Computed values

crystal, space group, system, method, remark, defect formation energy [eV], measured
W2C (tungsten carbide), P-31m, "neutral vacancy on the tungsten sublattice, reference state for the removed atom: pure W", r2SCAN+rVV10 on rescaled r2SCAN geometries, not checked against measurements, 1.5, -
Mo2C (molybdenum carbide), Pbcn, "neutral vacancy on the carbon sublattice, reference state for the removed atom: pure C", r2SCAN+rVV10 on rescaled r2SCAN geometries, not checked against measurements, 1.0, -
Al, Fm-3m, neutral Al vacancy, PBEsol on rescaled r2SCAN geometries, not checked against measurements, 0.7, Al (Fm-3m): vacancy formation energy = 0.7 eV (approximate value)
MoP (molybdenum phosphide), P-6m2, "neutral vacancy on the phosphorus sublattice, reference state for the removed atom: pure P", r²SCAN, not checked against measurements, 3.2, -
Ti2CN, I41/amd, "neutral vacancy on the titanium sublattice, reference state for the removed atom: pure Ti", r2SCAN+rVV10 on rescaled r2SCAN geometries, not checked against measurements, 5.8, -
TiAlN2 (titanium aluminum nitride), I41/amd, "neutral vacancy on the aluminum sublattice, reconstructed configuration, one Ti moved to give V_Ti + Ti_Al, Al removed to a reservoir of the pure element", r2SCAN+rVV10 on rescaled r2SCAN geometries, not checked against measurements, 1.1, -
Ta, Im-3m, neutral vacancy, RPBE on rescaled r2SCAN geometries, not checked against measurements, 2.9, Ta (Im-3m): vacancy formation energy = 2.9 eV
Ru-Ti compound RuTi, Pm-3m, "neutral vacancy on the ruthenium sublattice, reference state for the removed atom: pure Ru", r²SCAN, not checked against measurements, 2.9, -
CoSi (cobalt silicide), P213, "neutral vacancy on the silicon sublattice, reference state for the removed atom: pure Si", PBEsol on rescaled r2SCAN geometries, not checked against measurements, 3.1, -
ScAl, Pm-3m, "neutral Al vacancy, removed Al referred to the pure element", PBEsol on rescaled r2SCAN geometries, not checked against measurements, 1.5, -
TiSi2 (titanium silicide), Cmcm, "neutral vacancy on the titanium sublattice, reference state for the removed atom: pure Ti", r2SCAN+rVV10 on rescaled r2SCAN geometries, not checked against measurements, 3.0, -
Fe, Im-3m, "neutral vacancy, ferromagnetic state", RPBE, not checked against measurements, 2.0, "Fe (α, Im-3m): vacancy formation energy = 1.6 eV (ferromagnetic)"